Simulation summary

When Va$_{\mathrm{Rh}}^{×}$ (10-fold site) in SnRhHf (P-62c, #190) (36-atom simulation cell, with respect to the elemental phases) is calculated with r²SCAN-L (remark: doubtful: it includes the strain energy of another functional's geometry), the E$_{f}$ is 2.6 eV.

We ran PET-OMat-S (machine-learned potential) on Se$_{\mathrm{S}}^{×}$ (site 1 of 3) in ordered PbS$_{0.5}$Se$_{0.5}$ (Pm, #6) (24-atom simulation cell, with respect to the elemental phases) and found that its E$_{f}$ is -0.1 eV.

When a neutral Al vacancy (next to 8 Ru) in Ru4Al3B2 (P4/mmm) (36-atom cell, from the pure elements) is calculated with DFT (LDA) (remark: doubtful: it includes the strain energy of another functional's geometry), the E$_{f}$ is 3.8 eV.

When Va$_{\mathrm{Ag}}^{×}$ in AgRh$_{2}$Sc$_{3}$ (P4/mmm, #123) (24-atom simulation cell, with respect to the elemental phases) is calculated with r²SCAN+SOC (remark: doubtful), the E$_{f}$ is 1.2 eV.